## HgPb2Bi2 (space group I4/mmm)
r2SCAN+rVV10 results
V/N: 36.5 Å³ per atom